We ran PBEsol on r2SCAN+rVV10 geometries on a free-standing (110) film of 6 cation layers cut from rutile (P42/mnm) TiO2 (2×1 cell, bare, doped with 2 Sm for Ti and 1 O vacancy per 38 Å² cell, dopants in the second cation layer) (remark: not checked against measurements) and found that its solution energy (taking up bixbyite Sm2O3 and giving off rutile TiO2) is 0.324 eV per Sm and its E_vac offset change vs. undoped film (dopant-side face − far face) is 0.31 eV.